First-principles data

r²SCAN predicts that an O atom (bonded to 2 In and 2 Ga at 1.85 to 2.49 Å) in amorphous InGaZnO₄ quenched at 270 K/ps (defect-free, quenched sample 5) (remark: such values missed their lab check; a learned potential made the glass) has a nuclear quadrupole coupling constant C_Q of ¹⁷O of 3.26 MHz and a quadrupole asymmetry parameter η of 0.56.